DFT results

SevenNet-l3i5 (machine-learned potential) run on CsLiGeF6 (P312), under biaxial strain of +1.5% in the (0001) plane finished: softest optical mode frequency at q = 0 (negative if unstable) = 50.64 cm^-1